DFT results

Ba2Zn4InSn3 (space group P-4m2); DFT (r2SCAN); formation energy -0.5 eV per atom
Mn2Ru (space group P63/mmc); DFT (r2SCAN); formation energy 0.1 eV per atom
Sc5NiGa4 (space group P4/mmm); DFT (r2SCAN); formation energy -0.6 eV per atom
TaNi3Zn2 (space group P4/mmm); DFT (r2SCAN); formation energy -0.2 eV per atom